First-principles data

reaction N2H4* → 2 NH2* on Rh(111) precovered with 2.5 Me-amd per nm², 1.57 nm² cell, Me-amd: N,N'-dimethylacetamidinate | rev-vdW-DF2 | TS bond distance of the cleaving N–N bond: 2.04 Å | abs(ν_imag) at the TS, rigid slab: 234 1/cm | Q_ads^TS (Bader, net): -0.13 e | zero-point energy contribution to the forward activation barrier: -0.12 eV
the aqueous equilibrium [Hf(OH)4(H2O)2] + C6H9NO6 ⇌ [Hf(C6H6NO6)(OH)(H2O)3] + 2 H2O, ligand, in any protonation state: nitrilotriacetate | ωB97M-V/SMD//B3LYP-D4 with no outer waters (remark: not checked against measurements, and ωB97M-V/SMD's mean absolute error on binding constants is 9.3 log units) | decimal logarithm of the equilibrium constant K at 25 °C: 22.2 | standard molar Gibbs energy of reaction at 25 °C: -126.7 kJ/mol
bilayer of α-In2Se3-type Ga2Te3 (fourfold side down) on α-In2Se3-type Ga2Te3 (fourfold side up) midway between AcBbA BcCaB and AcBbA CaAbC stacking, anion positions in capital letters, lowest atomic plane first | HSE06-D3(BJ) on r²SCAN+rVV10 geometries (remark: not checked against measurements; a layer's own planes slip at some shifts, so it may keep its form only by symmetry; sensitive to the layer spacing, which this method didn't relax) | ΔE_stack vs. AcBbA BcCaB: 31.89 meV per unit cell
interstitial Ga in amorphous Y₂O₃, defect charge +1, EF at mid-gap, mean over cells (lowest-energy site in each) | r²SCAN+rVV10 on r²SCAN geometries (remark: not checked against measurements; a learned potential made the glass; the glass settled further in some cells) | insertion energy relative to bulk Ga: -0.08 eV | solution energy referenced to the isolated Ga atom: -3.11 eV
scission of surface-bound (CH₃)₂NNH₂ into surface-bound N(CH₃)₂ and NH₂ on Mo(110) predosed with I to 5.3 atoms/nm², cell cross-section 1.12 nm^2 | rev-vdW-DF2 (remark: the barrier may be too high, as the path starts above the reactants' lowest state; the layer rearranges into a higher form than its reference, and a lower one may exist) | TS bond distance of the cleaving N–N bond: 1.88 Å | abs(ν_imag) at the TS, rigid slab: 486 1/cm | Q_ads^TS (Bader, net): -0.28 e | zero-point energy contribution to the forward activation barrier: -0.07 eV
diamond-cubic germanium [No. 227], Tiᵢ, at the measured lattice, charge +2, spin 1, about C3v symmetry, nucleus: Ge with 4 Ge at 2.44 to 2.45 Å, 5.02 Å from the atom with the most spin, mean of 3 alike | r²SCAN on HSE06 geometries (remark: a mean over unlike nuclei or directions) | site spin magnetisation (Voronoi-cell integration): 0.007 electrons
tantalum heminitride [No. 162], Rh diffusing interstitially | DFT (r2SCAN) | net Bader charge of the Rh atom in the transition state: -1.16 e | local magnetic moment on Rh in the transition state: 0 μB | defect relaxation volume in the saddle-point configuration: 17.2 Å^3 | nearest rhodium-tantalum distance at the transition state: 2.22 Å | nearest rhodium-nitrogen distance at the transition state: 2.75 Å
Os monomer on bare TiN(100) | r²SCAN+rVV10 (remark: this method missed its lab check on barriers) | lowest hopping diffusion barrier: 0.651 eV
the aqueous cleavage of the Si-O bond of Si(OH)2F-OSiH3 (a cluster model of SiO2) by H3PO4, 1 further explicit water, etchant at 1 mol/L, associative path | r²SCAN-D4/SMD//B3LYP-D4 (remark: this method missed its lab check) | Gibbs free energy barrier at 25 °C (largest rise from the reactants or any preceding minimum): 50.1 kJ/mol | base-10 logarithm of the per-bond Eyring rate in s⁻¹ at 25 °C and an etchant concentration of 1 mol L⁻¹: 4.0
SiBr adsorbed on the ScSi (010) face terminated by scandium and silicon (c axis shortest, b axis longest) | rev-vdW-DF2 (remark: an adsorbate has partly split; some starts fell apart, so it may be short-lived) | shortest bond between an Si atom of the adsorbate and an Si atom of the surface: 2.32 Å | minimum bond length from adsorbed-species silicon to surface scandium: 2.72 Å | minimum bond length from adsorbed-species bromine to surface scandium: 2.82 Å | length of the Si–Br bond in the adsorbed state: 2.90 Å
gaseous LaEt3⁺, doublet, cation of: triethyllanthanum | ωB97X-D3(BJ) | E_ZPE: 5.098 eV
Cd-doped 3C-SiC (F-43m) with 3.12% of the C sites substituted (1.5×10²¹ cm⁻³), periodically doped with neutral impurities, r2SCAN cell parameters from before doping, excluding SOC | DFT (r2SCAN) (remark: not checked against measurements; its carriers are neither clearly free nor bound) | ΔE_VBM (doped minus undoped, host cores aligned): -0.258 eV | retained spectral weight at the valence band maximum (VBM): 82 % | Cd character at the top of the valence band: 1.2 % | minority-minus-majority spin splitting of the valence band maximum (VBM): 0.043 eV | EC(doped) − EC(undoped) with the host cores aligned: 0.101 eV | spectral weight PKm(k) of the conduction band edge state: 90 %
F_ad on free-standing 1L 2H-MoS₂ at ε_biax = −2% | r²SCAN+rVV10 (remark: such values missed their lab check) | E(+/0) - E_VBM: 0.50 eV | E_CBM - E(+/0): 1.52 eV | ε(+1/0) vs. vacuum: -5.60 eV | E(0/-) - E_VBM: 1.12 eV | E_CBM - E(0/-): 0.91 eV | ε(0/-1) vs. vacuum: -4.98 eV
gallium monophosphide [No. 216], Si on Ga's site at the P core of the perfect 60° dislocation, Burgers vector 1/2⟨110⟩, line along ⟨110⟩, glide plane (111), core structure: glide set, with a 5/7 ring and a single period, one defect per 15.4 Å of line | dielectric-dependent r²SCAN hybrid on r²SCAN geometries (remark: the same calculation in r2SCAN missed its lab check in Si; includes the potential of a charged line, which depends on the cell) | dislocation binding energy of the defect with charge +1, positive if attractive: 0.63 eV
α-quartz GeO2 [P3121], S migration by the interstitial mechanism, path: the lowest for long-range travel along one line, charge 0 | DFT (r2SCAN) (remark: a rival form or path lies close; not checked against measurements) | lowest eigenvalue of the saddle-point elastic dipole tensor relative to the orientation-averaged ground state (positive for lattice expansion): -3.7 eV | second-largest eigenvalue of the migration dipole tensor P_sad − ⟨Pgs⟩, ground state averaged over its orientations, positive sign for dilation: -2.9 eV | highest principal value of the activation elastic dipole tensor (saddle point minus orientation-averaged ground state, positive for expansion): 3.9 eV
entrance-channel complex for gas-phase formation of Ru(SiCl₃)Cl(CO)₃ from RuCl₂(CO)₃ and SiCl₂ by insertion, in the singlet electronic state | ωB97M-V//ωB97X-D3(BJ) (remark: not checked against measurements) | enthalpy relative to the separated reactants at 298 K: -143.6 kJ/mol